When FeMoP2Sr (#119) (FM configuration) is calculated with HISS, the mean density of states in a window of roughly ±0.4 eV centred on E_F is 0.247 states/eV per atom, the spin polarisation near the Fermi level is 14.32 % and the largest atomic spin magnetic moment is 2.785 μ_B. When Co2Ge2PdPt (#38) (external pressure of 1.5 GPa) is calculated with PBEsol, the mean density of states in a window of roughly ±0.4 eV centred on E_F is 0.762 states/eV per atom and the largest atomic spin magnetic moment is 1.211 μ_B. When Co2CrMnZr2 (#63) ((100) plane strained biaxially by -1.5%) is calculated with r2SCAN (remark: doubtful: it relaxed to a cell whose proportions differ from the given one's by over 8%), the mean density of states in a window of roughly ±0.4 eV centred on E_F is 0.791 states/eV per atom, the spin polarisation near the Fermi level is -12.69 %, the largest atomic spin magnetic moment is 2.962 μ_B, the elastic strain energy is 5.575 meV/atom and the average of the two in-plane principal stresses (tension taken as positive) is -3.708 GPa. When C6FeMnN6Rb2 (#225) (+0.5% uniaxial strain parallel to [111]) is calculated with r2SCAN, the mean density of states in a window of roughly ±0.4 eV centred on E_F is 0.258 states/eV per atom, the spin polarisation near the Fermi level is -99.98 %, the largest atomic spin magnetic moment is 1.006 μ_B, the elastic strain energy is 0.010 meV/atom and the applied uniaxial stress (σ > 0 for tension) is 0.036 GPa. We ran PBEsol+SOC on MnSe (P63/mmc) (spins parallel) and found that its mean density of states in a window of roughly ±0.4 eV centred on E_F is 0.826 states/eV per atom, its largest atomic spin magnetic moment is 3.571 μ_B and its magnitude of the largest atomic orbital magnetic moment is 0.023 μ_B. When Se8VW3 (#187) ((10-10) plane strained biaxially by -1.6%) is calculated with r²SCAN+D3(BJ), the mean density of states in a window of roughly ±0.4 eV centred on E_F is 0.116 states/eV per atom, the spin polarisation near the Fermi level is -22.42 % and the largest atomic spin magnetic moment is 1.055 μ_B. We ran HLE17 on Al4CoFeO8 (#216) (remark: not the ground state) and found that its mean density of states in a window of roughly ±0.4 eV centred on E_F is 0.333 states/eV per atom, its spin polarisation near the Fermi level is -100 % and its largest atomic spin magnetic moment is 3.644 μ_B. Measurements on CoPd3 (phase not stated) find an ordered moment of 2 μB (for Co, neutron diffraction). We ran AM05 on CoPd3 (#59) (↑↑↓↓) and found that its mean density of states in a window of roughly ±0.4 eV centred on E_F is 1.518 states/eV per atom, its largest atomic spin magnetic moment is 2.194 μ_B and its energy relative to the state initialized with parallel spins is 114.1 meV per Co atom.